DFT results

DFT-r2SCAN predicts that the (001) surface of barium hafnium oxide Ba2HfO4 (I4/mmm, no. 139) has a NH3 adsorption energy at a metal or metalloid cation site of -0.55 eV.

DFT-r2SCAN predicts that the (013) surface of Lu2WO6 (P2/c) has a NH3 adsorption energy at a metal or metalloid cation site of -1.36 eV.

r²SCAN+U predicts that the (110) surface of zinc cobalt iron oxide ZnCoFe4O8 (F-43m, no. 216) (on: cation) has a NH3 adsorption energy at a metal or metalloid cation site of -1.79 eV.

DFT-r2SCAN predicts that the (010) surface of Al2O3 (Pna21) has a NH3 adsorption energy at a metal or metalloid cation site of -2.14 eV.

r²SCAN+U gives the (001) surface of strontium molybdenum oxide Sr2MoO4 (Cmce, no. 64) (on: cation) (remark: with the NH3 split) a NH3 adsorption energy at a metal or metalloid cation site of -0.77 eV.

DFT-r2SCAN gives the (101) surface of bismuth tantalum oxide Bi4Ta2O11 (P-1, no. 2) a NH3 adsorption energy at a metal or metalloid cation site of -0.76 eV.

r²SCAN+U predicts that the (101) surface of CaV3O8 (C2/m) has a NH3 adsorption energy at a metal or metalloid cation site of -1.45 eV.

DFT-r2SCAN predicts that the (010) surface of hafnium vanadium oxide HfVO4 (C2/m, no. 12) (on: cation) has a NH3 adsorption energy at a metal or metalloid cation site of -1.22 eV.

DFT-r2SCAN predicts that the (111) surface of strontium erbium bismuth oxide Sr2ErBiO6 (P21/c, no. 14) (on: cation) (remark: with the NH3 split) has a NH3 adsorption energy at a metal or metalloid cation site of -1.38 eV.

DFT-r2SCAN predicts that the (010) surface of hafnium tin oxide HfSnO4 (P2/c, no. 13) (on: cation) has a NH3 adsorption energy at a metal or metalloid cation site of -1.33 eV.

DFT-r2SCAN predicts that the (010) surface of CaAlO(BO3) (Ccc2, no. 37) has a NH3 adsorption energy at a metal or metalloid cation site of -0.74 eV.

r²SCAN+U gives the (110) surface of tantalum molybdenum oxide TaMo2O6 (P42nm, no. 102) a NH3 adsorption energy at a metal or metalloid cation site of -1.53 eV.